Computed values

Compound; Symmetry; System; Theory; Remark; Result
Cd7HgSe8; Cm; -; SevenNet-0 (machine-learned potential); without LO-TO splitting; ω_max(Γ) 174 cm^-1
Fe2PdNiB2; Cm; -; PET-OMat-S (machine-learned potential); -; "Hill shear modulus 74.87 GPa; Young's modulus E in the Hill approximation 197.9 GPa; ν_H 0.321; aggregate compressional wave velocity V_P 5.809 km s⁻¹; shear sound speed (polycrystalline) 2.980 km s⁻¹; θ_D^el 464.4 K"
orthorhombic SrSc₂HfO₆; Imm2; at 4 GPa; PBEsol; -; m_h* (harmonic average over directions) 1.141 m_0
orthorhombic TiSi (titanium monosilicide); Cmmm; +2% biaxial strain in the (001) plane; PBE; -; minimum optical phonon frequency ω_min at the Γ point (imaginary modes negative) 125.8 cm^-1
monoclinic AuAg₉InGe; Pm; on the lattice of AuAg9InSn; vdW-DF-cx; -; mean density of states in a window of roughly ±0.4 eV centred on E_F 0.296 states/eV per atom
orthorhombic SrLa₃Ni₂O₈; Amm2; -; PBE+U; -; maximum atom-resolved spin moment 1.660 Bohr magnetons
SnSi7C8; P3m1; +1.2% biaxial strain in the (0001) plane; r2SCAN; -; "cell parameter a 3.176 Å; cell parameter along the c axis 20.59 Å; density 3.798 g/cm³; mean nearest-neighbour (NN) spacing 1.898 Å; shortest C–neighbor distance in the first coordination shell 1.843 Å; distance from C to its farthest first-shell neighbor 2.051 Å"
trigonal MgCd₂ZnS₄; P3m1; +1% biaxial strain in the (0001) plane; HSE06@PBE; -; computed electronic band gap 2.63 eV